Q: What does r2SCAN+U give for Co2FeTaO6 in R3?
A: The magnetic moment is 0.0 μB/atom.